ωB97M-V/SMD//B3LYP-D4 predicts that the transition state in the aqueous cleavage of the Ge-Si bond of Ge(OH)-Si at a corner of a ten-atom cage cut from silicon and capped with H, as on a (111) face, with Si elsewhere (a cluster model of SiGe) by water (3 further explicit waters, in pure water, direct path with no adduct; at this point: Ge-O forms, Ge-Si breaks and H transfer) has a Wiberg bond index (WBI) for the Ge-Si bond to the departing group of 0.04, a net atomic charge of the germanium centre from intrinsic atomic orbitals of 0.84 e, a partial charge on the leaving silicon from intrinsic atomic orbital analysis of -0.31 e and a Ge-O Wiberg bond order (forming bond) of 0.61.